Simulation summary

LaAgAs2 (Fmm2)
functional: r²SCAN
reflectance at 450 nm: 47 %
reflectance at 550 nm: 44 %
reflectance at 633 nm: 42 %
reflectance at 650 nm: 42 %

Mn6O5F7 (P1)
functional: r²SCAN+U
average QTAIM charge of Mn: 1.87 e
average QTAIM charge of O: -1.16 e
average QTAIM charge of F: -0.78 e

Cs3BiO3 (P213)
functional: r²SCAN+rVV10 shifted to the HSE06 gap
energy at which direct absorption first reaches 10 per micrometre: 4.37 eV
589 nm absorption coefficient due to k-conserving transitions: 0.00 per μm
theoretical maximum power conversion efficiency of a 0.5 μm thick solar cell from direct absorption: 0.0 %

C8H5NOS2 (Pna21)
functional: HSE06
calculated minimum direct band gap: 3.67 eV
calculated band gap in the presence of spin-orbit coupling: 3.65 eV